At the r2SCAN level, Er3Si5 on AlAs(001) shows an interface energy of 0.117 J/m².
According to r2SCAN+rVV10, Pb(111)/HfSiO4(100) has a spacing of 2.41 Å.
According to r2SCAN, the VSi2/Cd2SeTe(001) interface has an interface energy of 1.46 J/m².
At the r2SCAN+rVV10 level, L12 NbRh3(100) on layered perovskite Ca3Ti2O7(100) (remark: this method failed a lab check: work of separation) shows a work of separation of 2.43 J/m².